DFT results

threefold vacancy beside Zr and Sc in polar HfO2 at Δμ(O) = −2 eV
functional: r²SCAN (Freysoldt)
depth of the first electron: 2.01 eV
relaxation energy of the first electron: 0.986 eV
binding energy: 0.676 eV